First-principles data

Q: What does r²SCAN give for UEuCa₂N₄ in I4/mmm, No. 139 (remark: the magnetic order is undecided)?
A: The largest atom-resolved magnetic moment is 6.45 μB, the magnetization is 0.67 T, the magnitude of the spin polarization at the Fermi level is 100 % and the energy by which FM order is favored over the best competing order is 2 meV per magnetic atom.

Q: What does r²SCAN+rVV10 give for Mo₃W₃K₂Te₆ in P6̄, No. 174 (without spin polarization)?
A: The atomic volume is 34.6 Å³ per atom.